Task: estimate the HSE result for a pair made of a La atom occupying a Hf lattice site and a Mg atom occupying a Hf lattice site (La_{Hf}–Mg_{Hf}) in monoclinic HfO2 (space group P2_1/c).
Answer: metastable (3-/2-) thermodynamic transition level above the valence band edge 1.83 eV and metastable (3-/2-) thermodynamic transition level below the conduction band edge 3.86 eV